Calculated properties

diplatinum silicide [I4/mmm], antimony substitutional on platinum, 1 out of 16
functional: GGA-PBEsol
density of states within about 0.4 eV of the Fermi energy: 0.373 states/eV per atom

WOBr2I2 [C2/m], sulfur substitutional on bromine, doped with 16.7% sulfur
functional: HSE
density of states within about 0.4 eV of the Fermi energy: 0.248 states/eV per atom

V2AlC MAX phase [P63/mmc], S substituting for C, 1 in 8
functional: HSE
density of states within about 0.4 eV of the Fermi energy: 0.421 states/eV per atom

Y5Pd2Ag [Fmmm]
functional: r²SCAN
density of states within about 0.4 eV of the Fermi energy: 1.014 states/eV per atom

CaYAgCu [F-43m], neutral Ca-on-Y antisite, 32-atom cell
functional: r2SCAN+SOC
density of states within about 0.4 eV of the Fermi energy: 0.665 states/eV per atom

Zr4PN2 [Cmcm], carbon substitutional on nitrogen, 1 out of 8
functional: MS-PBEl
density of states within about 0.4 eV of the Fermi energy: 0.428 states/eV per atom

Sr2Ni [P-1]
functional: HSE
density of states within about 0.4 eV of the Fermi energy: 0.681 states/eV per atom

Cr2In4Se7S [Cm]
functional: GGA-PBEsol
density of states within about 0.4 eV of the Fermi energy: 0.295 states/eV per atom
electron spin polarization in an energy window around EF: -0.46 %
maximum local spin moment: 2.952 Bohr magnetons
E_mix (ref. CrIn2Se4 and CrIn2S4, both Imma): 4.225 meV/atom

La3Te2S [P-3m1], neutral sulfur-site vacancy, supercell size: 24 atoms
functional: r²SCAN
density of states within about 0.4 eV of the Fermi energy: 0.658 states/eV per atom

FeNi5B6 [Amm2], neutral B vacancy (site 2 of 4), 36-atom cell
functional: HSE
density of states within about 0.4 eV of the Fermi energy: 0.202 states/eV per atom
electron spin polarization in an energy window around EF: -2.07 %
total magnetization of the cell: 6.611 Bohr magnetons
maximum local spin moment: 2.350 Bohr magnetons

HfAs [Cmcm]
functional: HISS
density of states within about 0.4 eV of the Fermi energy: 0.311 states/eV per atom

MgMnHfSe4 [Imma], neutral hafnium-site vacancy, supercell size: 28 atoms
functional: GGA-PBEsol
density of states within about 0.4 eV of the Fermi energy: 0.396 states/eV per atom
total magnetization of the cell: 0.015 Bohr magnetons
maximum local spin moment: 3.625 Bohr magnetons

Hf8C2N3 [C2/m], neutral hafnium-site vacancy (next to 2 C and 2 N), supercell size: 26 atoms
functional: LDA
density of states within about 0.4 eV of the Fermi energy: 0.496 states/eV per atom

Sn3Si5Ge8 [R3m]
functional: r2SCAN+SOC
density of states within about 0.4 eV of the Fermi energy: 0.054 states/eV per atom

Ti3NbMn4 [Pmmm], tungsten substitutional on titanium (14-fold site), 1 out of 12
functional: OFR2
density of states within about 0.4 eV of the Fermi energy: 0.954 states/eV per atom

Nb2W2S7Te [Cm]
functional: r2SCAN+SOC
density of states within about 0.4 eV of the Fermi energy: 0.458 states/eV per atom